1. ordered In0.5Ga0.5 in C2/m: WC density of states within about 0.2 eV of the Fermi level 0.407 states/eV per atom, mean Fermi velocity 13.89 10⁵ m/s
2. GaVO4 in Cmmm: DFT (PBEsol) (remark: doubtful: it includes the strain energy of another functional's geometry) formation energy -2.10 eV/atom